Calculated properties

* Ta3B2S (P63/mmc, no. 194): r2SCAN meta-GGA avg. Bader vol. (Ta) 12.5 Å³, avg. Bader vol. (B) 12.1 Å³, avg. Bader vol. (S) 18.5 Å³
* HgLiKBr4 (P21/m, no. 11): r2SCAN+rVV10 avg. Bader vol. (K) 22.7 Å³, avg. Bader vol. (Li) 3.7 Å³, avg. Bader vol. (Hg) 23.5 Å³, avg. Bader vol. (Br) 38.9 Å³
* Al2Au10La (Fmmm, no. 69): r2SCAN meta-GGA avg. Bader vol. (La) 20.9 Å³, avg. Bader vol. (Au) 21.4 Å³, avg. Bader vol. (Al) 5.8 Å³
* MoNaRbS4 (P21/m, no. 11): r2SCAN+rVV10 avg. Bader vol. (Rb) 28.1 Å³, avg. Bader vol. (Na) 9.8 Å³, avg. Bader vol. (Mo) 14.2 Å³, avg. Bader vol. (S) 34.6 Å³
* Np2PaCs3S6 (C2/m, no. 12): r2SCAN+rVV10 avg. Bader vol. (Cs) 35.8 Å³, avg. Bader vol. (Pa) 21.2 Å³, avg. Bader vol. (Np) 21.9 Å³, avg. Bader vol. (S) 30.9 Å³
* FeBaO3 (Cmcm, no. 63): r2SCAN+U avg. Bader vol. (Ba) 22.8 Å³, avg. Bader vol. (Fe) 6.6 Å³, avg. Bader vol. (O) 12.7 Å³
* Tl3CsPo2 (Immm, no. 71): r2SCAN+rVV10 avg. Bader vol. (Cs) 39.4 Å³, avg. Bader vol. (Tl) 35.7 Å³, avg. Bader vol. (Po) 49.1 Å³
* Bi3InSr3 (Pnma, no. 62): r2SCAN+rVV10 avg. Bader vol. (Sr) 22.0 Å³, avg. Bader vol. (In) 28.1 Å³, avg. Bader vol. (Bi) 53.0 Å³
* AlCo6Y12 (Im-3, no. 204): r2SCAN meta-GGA avg. Bader vol. (Y) 20.1 Å³, avg. Bader vol. (Co) 26.2 Å³, avg. Bader vol. (Al) 45.6 Å³
* AlTlRb2Cl6 (P21/c, no. 14): r2SCAN+rVV10 avg. Bader vol. (Rb) 28.6 Å³, avg. Bader vol. (Tl) 30.3 Å³, avg. Bader vol. (Al) 4.2 Å³, avg. Bader vol. (Cl) 32.7 Å³
* Sn2Ir3Mg2 (R-3m, no. 166): r2SCAN meta-GGA avg. Bader vol. (Mg) 6.1 Å³, avg. Bader vol. (Ir) 25.4 Å³, avg. Bader vol. (Sn) 17.7 Å³
* Fe8Mo3Ta (P3m1, no. 156): r2SCAN meta-GGA avg. Bader vol. (Ta) 14.7 Å³, avg. Bader vol. (Mo) 16.0 Å³, avg. Bader vol. (Fe) 11.9 Å³
* ThP2S6 (P42/m): r2SCAN+rVV10 avg. Bader vol. (Th) 20.2 Å³, avg. Bader vol. (P) 10.6 Å³, avg. Bader vol. (S) 31.0 Å³
* Sn2Ag14Te9 (P-1, no. 2): r2SCAN+rVV10 avg. Bader vol. (Ag) 21.0 Å³, avg. Bader vol. (Sn) 25.6 Å³, avg. Bader vol. (Te) 33.2 Å³
* PtRh4La2Ge3 (P-4m2, no. 115): r2SCAN meta-GGA avg. Bader vol. (La) 20.5 Å³, avg. Bader vol. (Rh) 19.3 Å³, avg. Bader vol. (Pt) 20.7 Å³, avg. Bader vol. (Ge) 16.1 Å³
* HfCoIrZn (F-43m): r2SCAN meta-GGA avg. Bader vol. (Hf) 12.1 Å³, avg. Bader vol. (Co) 13.4 Å³, avg. Bader vol. (Ir) 21.6 Å³, avg. Bader vol. (Zn) 11.7 Å³
* Pt2La5Sb (I4/mcm, no. 140): r2SCAN meta-GGA avg. Bader vol. (La) 26.0 Å³, avg. Bader vol. (Pt) 33.0 Å³, avg. Bader vol. (Sb) 43.1 Å³
* Ti2CaN3 (Immm, no. 71): r2SCAN meta-GGA avg. Bader vol. (Ca) 12.1 Å³, avg. Bader vol. (Ti) 8.2 Å³, avg. Bader vol. (N) 14.2 Å³
* TiTl2Cl2F4 (C2/m, no. 12): r2SCAN meta-GGA avg. Bader vol. (Tl) 29.1 Å³, avg. Bader vol. (Ti) 7.0 Å³, avg. Bader vol. (Cl) 28.1 Å³, avg. Bader vol. (F) 15.6 Å³
* C16H13BrO2 (Cc, no. 9): r2SCAN+rVV10 avg. Bader vol. (C) 10.0 Å³, avg. Bader vol. (H) 6.2 Å³, avg. Bader vol. (O) 12.9 Å³, avg. Bader vol. (Br) 35.0 Å³
* CaCu5-type Cu5Sr: r2SCAN meta-GGA avg. Bader vol. (Sr) 17.5 Å³, avg. Bader vol. (Cu) 15.3 Å³
* CaY5Al4 (P4/mmm): r2SCAN meta-GGA avg. Bader vol. (Ca) 20.1 Å³, avg. Bader vol. (Y) 23.8 Å³, avg. Bader vol. (Al) 30.9 Å³
* Sn5Pt3Mg (C2/c, no. 15): r2SCAN meta-GGA avg. Bader vol. (Mg) 6.4 Å³, avg. Bader vol. (Pt) 27.0 Å³, avg. Bader vol. (Sn) 21.8 Å³
* Ti3CTe3 (P21/m, no. 11): r2SCAN+rVV10 avg. Bader vol. (Ti) 10.3 Å³, avg. Bader vol. (C) 15.2 Å³, avg. Bader vol. (Te) 32.3 Å³
* TaCr3Na3Se8 (R-3m, no. 166): r2SCAN meta-GGA avg. Bader vol. (Na) 9.6 Å³, avg. Bader vol. (Cr) 10.9 Å³, avg. Bader vol. (Ta) 13.8 Å³, avg. Bader vol. (Se) 32.2 Å³
* GaZnCuSe3 (Cm, no. 8): r2SCAN meta-GGA avg. Bader vol. (Cu) 15.3 Å³, avg. Bader vol. (Zn) 14.7 Å³, avg. Bader vol. (Ga) 14.9 Å³, avg. Bader vol. (Se) 29.4 Å³
* SrMgSn2Cl8 (P2/m): r2SCAN+rVV10 avg. Bader vol. (Sr) 19.1 Å³, avg. Bader vol. (Mg) 5.7 Å³, avg. Bader vol. (Sn) 22.2 Å³, avg. Bader vol. (Cl) 33.1 Å³
* Y6Sb3PSe2 (C2/m): r2SCAN+rVV10 avg. Bader vol. (Y) 16.3 Å³, avg. Bader vol. (Sb) 39.9 Å³, avg. Bader vol. (P) 32.9 Å³, avg. Bader vol. (Se) 33.1 Å³
* Zr2FeGa3 (P63/mmc): r2SCAN meta-GGA avg. Bader vol. (Zr) 16.0 Å³, avg. Bader vol. (Fe) 15.4 Å³, avg. Bader vol. (Ga) 17.2 Å³
* IrNiY2B2N2 (P-4m2, no. 115): r2SCAN meta-GGA avg. Bader vol. (Y) 13.0 Å³, avg. Bader vol. (Ni) 11.2 Å³, avg. Bader vol. (Ir) 18.1 Å³, avg. Bader vol. (B) 5.7 Å³, avg. Bader vol. (N) 14.8 Å³
* Cu6PtPdBa2 (R-3m, no. 166): r2SCAN meta-GGA avg. Bader vol. (Ba) 27.2 Å³, avg. Bader vol. (Pd) 24.6 Å³, avg. Bader vol. (Pt) 24.3 Å³, avg. Bader vol. (Cu) 16.3 Å³
* CdMgS2 (R3m, no. 160): r2SCAN meta-GGA avg. Bader vol. (Mg) 6.5 Å³, avg. Bader vol. (Cd) 20.4 Å³, avg. Bader vol. (S) 34.6 Å³